DFT results

Q: What does r2SCAN give for an O vacancy near the interface of SiO2 on the polar faces of 4H-SiC (model 3) (2.3 Å into the amorphous SiO2 from interface 2, the C face, (000-1), of 4H-SiC against SiO2, at a site bonded to 2 Si) (remark: one site in one model; the same calculation in HSE06 missed its lab check)?
A: The defect effective U parameter centered on charge state +1 is -0.79 eV.